First-principles data

compound, symmetry, system, functional, remark, result
first intermediate in the aqueous cleavage of the Si-O bond of Si(OH)2F-OSi(OH)3 (a cluster model of SiO2) by water (helped by F⁻), -, "3 further explicit waters, etchant at 1 mol/L, associative path; at this point: adduct", B3LYP-D4/C-PCM, -, Si-O distance (bond to the leaving group) 1.648 Å
clean (0001) surface of ruthenium, -, "reaction Ru(dmbd)(CO)3 → Ru(dmbd)(CO)2* + CO* (Ru(dmbd)(CO)3 = tricarbonyl(2,3-dimethylbutadiene)ruthenium) at a full inhibitor layer of 3-hexyne (bound by hexyne → C6H9* + ½ H2; 3.2 per nm²), lateral cell area 1.57 nm², under 10 Pa of gas", transition-state theory on rev-vdW-DF2//r2SCAN+rVV10, not checked against measurements; with estimated vibrations, "log10 of the net rate per site in s⁻¹, ignoring competing reactions (150 °C) -22.4; log10 of the net rate per site in s⁻¹, ignoring competing reactions (250 °C) -18.7; log10 of the net rate per site in s⁻¹, ignoring competing reactions (350 °C) -16.1"
O vacancy close to the interface between Al2O3 and the cation-terminated (001) surface of In0.5Ga0.5As, -, "4.5 Å into the amorphous Al2O3 from interface 2, the lower cation-terminated (001) face of In0.5Ga0.5As against Al2O3, at a site bonded to 3 Al", HSE06 hybrid DFT, one site in one model, "net spin moment (charge state +2) 0.00 μB; shortest distance across the vacancy, Al-Al (charge state +2) 3.60 Å"
pristine TiN(100), -, "C atom (in C9H24HfN3; bonded to 3 H and N; one of 3 alike) of the adsorbed product of the step Hf(NEtMe)4 → Hf(NEtMe)3* + NEtMe*, θ = 0.86 nm⁻²", PBEsol ΔSCF on r2SCAN+rVV10 geometries, not checked against measurements; the product may have lower forms; the hole is probably overscreened in this small cell, "core-level C 1s binding-energy shift (relative to C bonded to 3 H and N in gaseous Hf(NEtMe)4, after adding the adsorbate-free surface's work function) -1.29 eV"
clean Cu2O(111), -, "ordered monolayer of the alcohol C18H38O (R-OH → RO* + H*, R = octadecyl, H* on a surface anion), 4.84 molecules/nm², 3 per cell", rev-vdW-DF2, "this kind of calculation missed its lab check; such changes were mostly too negative; a non-stoichiometric surface may be more stable; not every molecule is bonded to the surface; protons moved, so the layer isn't quite the equation's product; includes a rearrangement of the surface", "change in work function on coating (the step in the vacuum level, with no band bending) -2.05 eV"
HfF4(100), -, "ligand transfer F* + Hacac → acac* + HF, which hands acac to a top Hf atom (originally bonded to 6 F), 1.52 nm² cell", rev-vdW-DF2//r2SCAN+rVV10, r2SCAN+rVV10 missed its lab check on barriers, "activation barrier (from the adsorbed state) 0.60 eV; transition-state energy (relative to the separated reactants) -1.10 eV; reverse barrier (from the adsorbed products) 0.17 eV; overall barrier (largest rise from any state to a later one, desorption included) 0.79 eV"
"(Sc, W) co-doped monoclinic Hf0.5Zr0.5O2 (P21/c) with 6.25% Sc and 3.12% W on the cation sites", -, "zero pressure, one Zr15Hf14Sc2WO64 SQS", HSE06 hybrid DFT, -, mean static permittivity (at fixed strain) 18.6; lowest principal static permittivity (at fixed strain) 15.5; middle principal static permittivity (at fixed strain) 19.2; highest principal static permittivity (at fixed strain) 21.2
In adatom on freestanding monolayer 1T-PtSe2, -, -, dielectric-dependent range-separated hybrid r2SCAN, such values missed their lab check, transition level above valence band (+1/0) 1.61 eV; transition level below conduction band (+1/0) 0.87 eV; transition level relative to the vacuum level (+1/0) -4.84 eV; transition level above valence band (0/-1) 2.37 eV; transition level below conduction band (0/-1) 0.10 eV; transition level relative to the vacuum level (0/-1) -4.07 eV
gas-phase reaction SnMe2(NH2)2 → SnMe2(NH2) + NH2, -, -, a collision-limit estimate on ωB97M-V//PBE0-D3(BJ), not checked against measurements, log10 of an upper bound on the high-pressure rate constant in s⁻¹ (200 °C) -16.5; log10 of an upper bound on the high-pressure rate constant in s⁻¹ (300 °C) -10.4; log10 of an upper bound on the high-pressure rate constant in s⁻¹ (400 °C) -6.1
silyl-transfer reaction Ga(CH3)3 + SiH2Cl2 → Ga(SiHCl2)(CH3)2 + CH4 in the gas phase, -, -, ωB97M-V//ωB97X-D3(BJ), -, Eckart tunneling factor at the highest transition state (100 °C) 4.5; Eckart tunneling factor at the highest transition state (200 °C) 2.3; Eckart tunneling factor at the highest transition state (300 °C) 1.7; Eckart tunneling factor at the highest transition state (400 °C) 1.5
Yb-doped wurtzite GaN with Yb on 33.3% of cation sites, -, "zero pressure, one Ga32Yb16N48 SQS", r2SCAN+rVV10, -, mean Born effective charge of Ga (perpendicular to c) 2.71 e; mean Born effective charge of Ga (along c) 2.79 e; mean Born effective charge of Yb (perpendicular to c) 2.92 e; mean Born effective charge of Yb (along c) 3.26 e; mean Born effective charge of N (perpendicular to c) -2.78 e; mean Born effective charge of N (along c) -2.94 e
chlorine-covered 2×1 silicon (001) surface, -, "band of the Ge-Si stretch of Si bonded to three Cl and Ge (mixed with the skeletal bend at Si bonded to three Cl and Ge; symmetric Si-Cl stretch of Cl bonded to Si; one mode per cell) at the reacting site after the step SiCl2(g) + Cl* → SiCl3* (at a surface Ge atom next to Ge), simulation cell of 2.4 nm²", DFT (PBEsol), the product may have lower forms, mean length of the stretching bonds 2.395 Å
AlMe2Cl adsorbed on bare rutile SnO2(110), -, "molecular adsorbate, areal density 0.78 nm⁻²", RPBE-D3//r2SCAN+rVV10, "not checked against measurements; depends on the slab's thickness; at best metastable, as a reacted form is lower in r2SCAN+rVV10", adsorption energy (against half a free [AlMe2Cl]2 molecule) -1.81 eV
L12-ordered Au3Cu, -, "(111)-oriented single crystal, current in the (111) plane at 90° to [10-1], completely diffuse boundary scattering at the surfaces", r2SCAN + a Boltzmann size-effect model, not checked against measurements; its bulk resistivity comes from a calculation that missed its lab check, thin-film resistivity at 295 K (5 nm thick) 13.9 μΩ cm; thin-film resistivity at 295 K (10 nm thick) 9.67 μΩ cm; thin-film resistivity at 295 K (20 nm thick) 7.40 μΩ cm
m-HfO2, -, "Co_i defect, charge 0, spin 1/2, about C1 symmetry, nucleus: O with 1 Co at 1.98 Å and 4 Hf at 2.17 to 2.32 Å, 1.98 Å from the atom with the most spin", HSE06 hybrid DFT, -, net p spin on the atom (in its PAW sphere) -0.003 electrons
Mo, Im-3m, "F_i defect, p(F2) = 1 bar, compound formation neglected", r2SCAN+rVV10 on rescaled r2SCAN geometries, not checked against measurements, log10 of the solubility in F atoms per host atom (100 °C) -23.3; log10 of the solubility in F atoms per host atom (400 °C) -14.7; log10 of the solubility in F atoms per host atom (800 °C) -10.6